surface decomposition of SiF2CH3* to SiFCH3* + F* on the Si termination of CoSi2(111)
functional: optB88-vdW//rev-vdW-DF2
remark: the same calculation in rev-vdW-DF2 missed its lab check
activation barrier relative to the adsorbed reactant: 0.50 eV

cyclo[CCHCH2CHCHCHCHCH]* → cyclo[CCCH2CHCHCHCHCH]* + H* on Cu(111)
functional: RPBE//rev-vdW-DF2
activation barrier relative to the adsorbed reactant: 1.13 eV